Simulation summary

When gaseous MoO2(NEt2) (name: (diethylamido)dioxomolybdenum) is calculated with PBE0-D3(BJ)//ωB97X-D3(BJ) (remark: not checked against measurements), the vertical ionization energy is 8.15 eV, the adiabatic ionization energy is 7.79 eV, the vertical electron affinity is 1.23 eV, the adiabatic electron affinity is 1.40 eV and the anion vertical detachment energy is 1.46 eV. When dissociation of adsorbed SiI3OH into SiI2OH* and I* on Si-terminated t-WSi2(112) (tetragonal) is calculated with r2SCAN+rVV10//rev-vdW-DF2 (remark: not checked against measurements), the reaction energy (each species adsorbed separately) is -1.80 eV. When wurtzite GaN with Y on 16.7% of the cation sites (stress-free, one quasi-random Ga40Y8N48 cell, uniform polarization reversal through the layered hexagonal structure) is calculated with HSE06 on r2SCAN+rVV10 geometries, the calculated band gap (at the transition state) is 2.36 eV. When the fifth transition state in the aqueous cleavage of the Si-N bond of Si(NHSiH3)F2-NHSiH3 (a cluster model of silicon nitride) by water (helped by H3PO4) (3 further explicit waters, etchant at 1 mol/L, associative path; at this point: H transfer) is calculated with B3LYP-D4/C-PCM, the Si-N distance (bond to the leaving group) is 1.945 Å and the magnitude of the imaginary frequency is 858 cm-1.